[PBEsol] rutile SnO2 (P42/mnm), Co-on-Sn substitution (Co_{Sn}), zero net charge, N↑ − N↓ = 1 (remark: sensitive to a small gap between the defect's levels): on-site force constant of Co along the softest direction = 19.0 eV/Å², intermediate principal value of the onsite force-constant tensor Φ_ii of the cobalt atom = 23.0 eV/Å², maximum principal value of the onsite force-constant tensor Φ_ii of the cobalt atom = 30.0 eV/Å²